DFT results

PrCrO3 (R-3c) / PBEsol / formation energy -2.73 eV per atom